First-principles data

Compound  Space group  Theory  Remark  Result
Ag2AuF  P4/mmm  r²SCAN  -  interband ε2 (3 eV) 6.1; interband ε2 (5 eV) 4.4
AlZn$_8$  I4/mmm, tetragonal  r²SCAN  -  nearest neighbours (Zn–Zn) 2.73 Å; nearest neighbours (Zn–Al) 2.75 Å
Fe$_5$Si  C2/m, monoclinic  r²SCAN  -  plasma frequency 4.90 eV; rms Fermi velocity 4.90 ×10⁵ m/s; resistivity times mean free path 11.9 ×10⁻¹⁶ Ω m²; lowest plasma frequency 4.46 eV; highest plasma frequency 5.15 eV; resistivity times mean free path along best axis 10.4 ×10⁻¹⁶ Ω m²
MgZn2MnO4  I-42m  r2SCAN+U  -  mean Bader charge (Mg) 1.73 e; mean Bader charge (Zn) 1.26 e; mean Bader charge (Mn) 1.43 e; mean Bader charge (O) -1.42 e
F$_4$MgO$_4$V$_3$  Pm, monoclinic  r2SCAN+U  -  other spins edge below the valence band top 2.34 eV; other spins edge above the conduction band bottom 1.04 eV
CaGa$_2$Rh$_4$Si  R-3m, rhombohedral  r²SCAN  -  plasma frequency 4.13 eV; rms Fermi velocity 5.84 ×10⁵ m/s; resistivity times mean free path 18.3 ×10⁻¹⁶ Ω m²; lowest plasma frequency 3.23 eV; highest plasma frequency 4.52 eV; resistivity times mean free path along best axis 15.3 ×10⁻¹⁶ Ω m²
F$_6$LiRhSr  P312, trigonal  r²SCAN  -  calculated band gap 2.76 eV
FO$_2$Ta  Cc, monoclinic  r2SCAN shifted to the HSE06 gap  -  refractive index at long wavelengths 1.91; electronic permittivity 3.64; refractive index at 589 nm 1.96; birefringence at long wavelengths 0.270; birefringence at 589 nm 0.304; Abbe number 24
CaLa$_3$Ni  C2/m, monoclinic  r²SCAN  -  magnetisation 0.011 T; spin polarisation at Fermi level -4 %
Bi$_2$La$_6$NO  Fm-3m, cubic  r2SCAN+rVV10  -  electrons per atom (filled shells, La 5d) 2.0; band centre from the Fermi level (filled shells, La 5d) -2.06 eV; electrons per atom (filled shells, La 4f) 0.2; band centre from the Fermi level (filled shells, La 4f) -1.93 eV; electrons per atom (filled shells, Bi 6s) 1.6; band centre from the Fermi level (filled shells, Bi 6s) -11.27 eV
Ni$_9$Sb$_2$Zn  P4/mmm, tetragonal  r²SCAN  -  bulk modulus 188 GPa
CaAl2Si3O10·2H2O  Cc  r²SCAN  -  bulk over shear modulus 1.76; longitudinal sound speed 6.60 km/s; transverse sound speed 3.75 km/s; mean sound speed 4.17 km/s; Debye temperature 533 K; minimum lattice thermal conductivity 1.4 W/(m K)
ScTl  P4/mmm  r²SCAN  -  energy of formation -0.35 eV/atom
CaCl$_6$ErK  P-31c, trigonal  HSE06  4f levels left out  calculated band gap 6.93 eV
Fe$_2$I$_8$Mn  C2/m, monoclinic  r2SCAN+U+rVV10  -  electrons per atom (filled shells, Mn 3d) 5.3; band centre from the valence band top (filled shells, Mn 3d) -3.86 eV; electrons per atom (filled shells, Fe 3d) 6.1; band centre from the valence band top (filled shells, Fe 3d) -5.49 eV; electrons per atom (filled shells, I 5p) 5.4; band centre from the valence band top (filled shells, I 5p) -1.63 eV
CeYO2S  P3m1  r²SCAN  -  volume 17.7 Å³/atom